When Cs2ZnSi in Cmcm is calculated with DFT-PBEsol (remark: without LO-TO splitting), the highest zone-center phonon is 342 cm-1.
When orthorhombic Mo6 Ti1 in Fmmm is calculated with PET-OMAD-S (machine-learned potential) (remark: without LO-TO splitting), the highest zone-center phonon is 252 cm-1.
When TiPo in P63/mmc is calculated with DFT-r2SCAN (remark: without LO-TO splitting), the highest zone-center phonon is 227 cm-1.
We ran PET-OMat-S+D3(BJ) (machine-learned potential) on Au4InGaAl2S8 in Amm2 (remark: without LO-TO splitting) and found that its highest zone-center phonon is 443 cm-1.
When rhombohedral Al1 As7 Ga1 In5 in R3m is calculated with PET-MAD-S 1.6 (machine-learned potential) (remark: without LO-TO splitting), the highest zone-center phonon is 230 cm-1.
When PdNi2Cd in P4/mmm is calculated with PET-OMat-S (machine-learned potential) (remark: without LO-TO splitting), the highest zone-center phonon is 226 cm-1.
When hexagonal Ge1 Mg1 O6 Sc2 in P-6m2 is calculated with optPBE-vdW (remark: without LO-TO splitting), the highest zone-center phonon is 765 cm-1.
We ran DFT-PBEsol on orthorhombic B4 Cr1 Fe2 Mg1 in Pmmm (remark: without LO-TO splitting) and found that its highest zone-center phonon is 928 cm-1.